DFT results

## amorphous InGaZnO4 (cooled at 270 K/ps), In atom (neighbours O at 2.06, 2.15, 2.19, 2.20, 2.21 and 2.37 Å; nearest metal Ga at 3.09 Å; 3.48 Å from the defect) at interstitial H (charge 0; as H on metal; nearest metals Zn at 1.7 Å, Ga at 2.4 Å, Zn at 2.5 Å, Ga at 2.8 Å and In at 3.0 Å)
HSE06 on r2SCAN geometries results
remark: a learned potential made the glass; the structure isn't a minimum in HSE06; this method's Ga and In couplings were 30 to 70% too small in two measured radicals; the isotropic part lacks core polarization; this form is never the stable one in HSE06
isotropic hyperfine parameter a for In-115: -36.0 MHz
principal hyperfine parameter A<sub>ii</sub> of ¹¹⁵In (smallest in magnitude): -35.0 MHz
¹¹⁵In hyperfine coupling tensor principal component (intermediate in magnitude): -36.4 MHz
principal ¹¹⁵In hyperfine coupling constant of greatest magnitude: -36.7 MHz